{"formula": "Ag(111) coating on Ta2O5(100)", "xc": "r2SCAN+rVV10 with HSE06 band edges", "n-type barrier height [eV]": 0.467}
{"formula": "Fm-3m Pt(110) on P21/c PrCuS2(001), fit 2", "xc": "r2SCAN+rVV10 with HSE06 band edges", "remark": "this method failed a lab check: a barrier's change between two metals on one substrate; 4f levels left out", "n-type barrier height [eV]": 1.23, "p-type barrier height [eV]": 0.830}
{"formula": "tetragonal MoO2(001)/cubic Y2Ti2O7(100) interface", "xc": "r2SCAN+rVV10 with HSE06 band edges", "remark": "this method failed a lab check: a barrier's change between two metals on one substrate", "n-type barrier height [eV]": 0.431, "p-type barrier height [eV]": 4.07}
{"formula": "hexagonal Mg(10-10)/orthorhombic AlGaN2(010) [wurtzite (10-10)] interface, coincidence cell 3", "xc": "r2SCAN+rVV10 with HSE06 band edges", "remark": "this method failed a lab check: a barrier's change between two metals on one substrate", "n-type barrier height [eV]": 2.17, "p-type barrier height [eV]": 2.22}